According to HSEsol, Zr substituting for Pt (Zr$_{Pt}$) in L12 Pt$_{3}$Ag (site fraction 1/24) has a density of states within about 0.4 eV of the Fermi energy of 0.570 states/eV per atom.
According to DFT-PBEsol, a (11$\bar{2}$0)-oriented surface of NbW$_{4}$Mo (P3m1) (film 6.7 angstroms in thickness) (remark: doubtful) has a density of states within about 0.2 eV of the Fermi energy of 0.877 states/eV per atom.